Mn5Ga (Cmmm, No. 65) by PBEsol → formation energy -0.07 eV per atom
ZrTi2SSe5 (Cm) by rVV10 → formation energy -1.21 eV per atom
BaMgCu (P-6m2, No. 187) by PET-OMAD-S (machine-learned potential) → formation energy 0.07 eV per atom
aluminum antimonide (P4_2/mnm, No. 136) by PBEsol → formation energy -0.04 eV per atom; vs measured: AlSb (zincblende, F-43m): formation enthalpy = -50.4 kJ/mol (298.15 K)